Simulation summary

When the decomposition of surface-bound SiHCl₂ to surface-bound SiCl₂ and hydrogen adatom on Rh(100) is calculated with optB88-vdW//rev-vdW-DF2 (remark: not checked against measurements), the ΔE of reaction with adsorbates at infinite separation is -0.72 eV.
When the ligand transfer F* + AlCl2(CH3) → Cl* + AlFCl(CH3), which hands Cl to a top In atom (originally bonded to 6 F) on InF₃(01-12) slab (1.17 nm² cell) is calculated with r2SCAN+rVV10 (remark: not checked against measurements; the path is probably at a poor site), the energy change of reaction, separated reactants to products after desorption is -0.56 eV, the reaction energy before product desorption, relative to the separated reactants is -2.06 eV and the ΔE_des of the gaseous product is 1.51 eV.
When the reaction SiH3Cl* → SiH2Cl* + H* on Si-terminated CoSi2(111) precovered with 2.7 Me-amd per nm² (1.49 nm² cell, Me-amd: N,N'-dimethylacetamidinate) is calculated with rev-vdW-DF2 (remark: not checked against measurements; the layer rearranges into a lower form than its reference; the layer has a lower arrangement that the search missed), the ΔE of reaction with adsorbates at infinite separation is -1.18 eV.
We ran rev-vdW-DF2 on the reaction Si3H8* + Cl* → SiH3SiH2SiH2* + HCl* on Ni/Si-terminated NiSi(111) precovered with 6.9 Cl per nm² (1.16 nm² cell) (remark: not checked against measurements; an adsorbed state may be short-lived; the layer rearranges into a higher form than its reference, and a lower one may exist) and found that its ΔE of reaction with adsorbates at infinite separation is 0.27 eV.
When the etch step (*Ge)2GeF2 + Br(g) → (*Ge)GeBrF2 + *Ge• (Br• breaking the Ge-Ge back bond; once the site has reacted with 1 F2) on Ge(100)(2×1)-F, one F atop each dimer atom (1.28 nm² cell) is calculated with HSE06-D3(BJ)//r2SCAN+rVV10 (remark: not checked against measurements; a structure isn't fully relaxed; its electronic state is in doubt; without the halogen atom's spin-orbit coupling), the energy of reaction, separated reactants to product is -1.20 eV.
When CuI dissociation (CuI* → Cu* + I*) on Al-terminated θ-CuAl₂(001) carrying 6.8 preadsorbed CH₃ per square nanometre (1.46 nm² cell) is calculated with rev-vdW-DF2 (remark: this method puts whole depositions too far uphill; the surface itself rearranges; the layer rearranges into a higher form than its reference, and a lower one may exist; an adsorbed atom has sunk below the surface), the ΔE of reaction with adsorbates at infinite separation is -0.10 eV.
We ran r2SCAN on r2SCAN+rVV10 geometries on the reaction Si-O + H2S → Si-SH + H-O of one molecule with one Si-O bond in PSG with a cation fraction P/(P + Si) of 1/9 (model Si₃₂P₄O₇₄) (at one 1.61 Å bond picked as typical, with the attacked Si bonded to 4 O, and the leaving O to 2 Si at an angle of 158° to the bond) (remark: the same calculation in r2SCAN+rVV10 missed its lab check on reaction energies; the glass is a bond-switching model) and found that its energy of the product minus that of the free molecule plus the empty glass is 1.29 eV.
When CHCHCCHC* → CHCCHC* + CH* on Ir(100) is calculated with r2SCAN+rVV10//rev-vdW-DF2 (remark: not checked against measurements), the ΔE of reaction with adsorbates at infinite separation is -0.44 eV.
We ran HSE06-D3(BJ)//r2SCAN+rVV10 with a ωB97M-V cluster correction on the reaction O-H* + O-Ta(NMe2)4* → (O)2Ta(NMe2)3* + HNMe2 (later ligand exchange; following O-H* + Ta(NMe2)5 → O-Ta(NMe2)4* + HNMe2; the grafted Ta is bonded to one O of the surface) on α-cristobalite SiO₂(101) with a single-silanol density of 4.9 nm⁻² (1.63 nm² cell) (remark: not checked against measurements) and found that its ΔE_rxn (to separated products) is -0.40 eV, its energy change to the adsorbed products, before desorption is -0.92 eV and its volatile by-product desorption energy is 0.52 eV.
We ran rev-vdW-DF2 on the reaction Cu(C2H5)* + H* → Cu* + C2H6* on Al/Cu-terminated η2-CuAl(001) (axes b < c < a) (remark: this method puts whole depositions too far uphill) and found that its ΔE of reaction with adsorbates at infinite separation is 0.11 eV.
When bond scission in SiF₄* giving SiF₃* + F* on Si-terminated tetragonal WSi₂(112) after adsorption of an additional 14.5 Si atoms nm⁻² (1.24 nm² cell) is calculated with RPBE//rev-vdW-DF2 (remark: not checked against measurements; an adsorbed state may be short-lived; the surface itself rearranges; the search may have missed a lower arrangement of the layer), the ΔE of reaction with adsorbates at infinite separation is -0.84 eV.
We ran rev-vdW-DF2 on the reaction SiH3CH3* → CH3* + SiH3* on Si-terminated PtSi(011) (axes b < a < c) precovered with 5.1 F per nm² (1.58 nm² cell) (remark: not checked against measurements; it may split as it lands; the surface itself rearranges; the layer rearranges into a higher form than its reference, and a lower one may exist) and found that its ΔE of reaction with adsorbates at infinite separation is 0.08 eV.
We ran rev-vdW-DF2//r2SCAN+rVV10 on the reaction O-H* + O-Zr(NMe2)3* → (O)2Zr(NMe2)2* + HNMe2 (later ligand exchange; following O-H* + Zr(NMe2)4 → O-Zr(NMe2)3* + HNMe2; the grafted Zr is bonded to two O of the surface) on hydroxylated m-HfO₂(-111) (2.3 terminal OH nm⁻², 2.3 bridging OH nm⁻²) (1.31 nm² cell) (remark: not checked against measurements) and found that its E_rxn to the isolated products, best site sampled is 0.89 eV.
When the reaction Si-O + H2S → Si-SH + H-O of one molecule with one Si-O bond in amorphous Si₂₈B₆P₄O₇₅ (BPSG, 3 B : 2 P : 14 Si) (at one 1.6 Å bond picked for a low product, with the attacked Si bonded to 4 O, and the leaving O to 1 B and 1 Si at an angle of 140° to the bond) is calculated with rev-vdW-DF2 on r2SCAN+rVV10 geometries (remark: the same calculation in r2SCAN+rVV10 missed its lab check on reaction energies; the glass is a bond-switching model), the energy of the product minus that of the free molecule plus the empty glass is 0.15 eV.
We ran optB88-vdW//rev-vdW-DF2 on Si₂H₆* → 2 SiH₃* on Cl-precovered Ru(0001) (5.9 Cl/nm²) (1.02 nm² cell) (remark: not checked against measurements; an adsorbate has partly split; it may split as it lands) and found that its ΔE of reaction with adsorbates at infinite separation is -0.82 eV.
When the etch step HCl(g) → Cl (on 1 Ti) + H (on 1 O), with the surface's Ti-O parted (HCl splitting its H-Cl bond, starting over Ti and O) on bare anatase TiO2(001) (1.28 nm² cell) is calculated with HSE06-D3(BJ)//r2SCAN+rVV10 (remark: not checked against measurements; the surface is metastable, as it has a lower form), the energy of reaction, separated reactants to product is -2.41 eV.
When Si₂H₆(ads) → SiH₃SiH₂(ads) + H(ads) on TaSi₂(10-12) (Si termination, I precoverage 6.5 nm⁻²) (1.53 nm² cell) is calculated with r2SCAN+rVV10//rev-vdW-DF2 (remark: not checked against measurements; the surface itself rearranges; an adsorbed state may be short-lived; the search may have missed a lower arrangement of the layer), the ΔE of reaction with adsorbates at infinite separation is 0.94 eV.
We ran rev-vdW-DF2 on the reaction AlI2* → AlI* + I* on Al-terminated Ni2Al3(10-11) (remark: this method puts whole depositions too far uphill) and found that its ΔE of reaction with adsorbates at infinite separation is -0.56 eV.
We ran r2SCAN+rVV10//rev-vdW-DF2 on the reaction SiH3CH3* → SiH2CH3* + H* on Si-terminated tetragonal MoSi2(112) precovered with 5.6 I per nm² (1.24 nm² cell) (remark: not checked against measurements; the surface itself rearranges; the layer rearranges into a higher form than its reference, and a lower one may exist; the search may have missed a lower arrangement of the layer) and found that its ΔE of reaction with adsorbates at infinite separation is -0.04 eV.
When the bond-breaking step N₂H₄* → NH₂NH* + H* on fluorine-precovered molybdenum (321), 10.8 F nm⁻² (1.11 nm² cell) is calculated with RPBE//rev-vdW-DF2 (remark: not checked against measurements; the layer rearranges into a higher form than its reference, and a lower one may exist), the ΔE of reaction with adsorbates at infinite separation is -0.12 eV.
We ran RPBE//rev-vdW-DF2 on the reaction Al(CH3CH(CH2)CH3)3Cl* + ZrCl3* → Al(CH3CH(CH2)CH3)2Cl* + Zr(CH3CH(CH2)CH3)Cl3* on Al-terminated D023-ZrAl3(110) (remark: this method puts whole depositions too far uphill) and found that its ΔE of reaction with adsorbates at infinite separation is -0.43 eV.
When the reaction HfCp2(NH)Cl2* → HfCp2(NH)Cl* + Cl* on Hf/N-terminated HfN(100) is calculated with r2SCAN+rVV10//rev-vdW-DF2 (remark: this method puts whole depositions too far uphill), the ΔE of reaction with adsorbates at infinite separation is -0.85 eV.
When the etch step (*N)2(*NH)Si(NH2) + HF(g) → (*N)(*NH)SiF(NH2) + *NH (HF breaking the Si-N back bond (to *N)) on β-Si3N4(0001) with 6.0 NH2 and 6.0 NH per nm² (1.50 nm² cell) is calculated with rev-vdW-DF2//r2SCAN+rVV10 (remark: not checked against measurements), the energy of reaction, separated reactants to product is 0.06 eV and the reaction energy relative to the separated reactants, at the most favorable site found is -0.27 eV.
When the reaction SiI3CH3* → SiI2CH3* + I* on Si/Ti-terminated Ti5Si3(0001) is calculated with r2SCAN+rVV10//rev-vdW-DF2 (remark: not checked against measurements; run without spin, with rev-vdW-DF2's change with spin added; the program warned about an electronic state), the ΔE of reaction with adsorbates at infinite separation is -3.58 eV.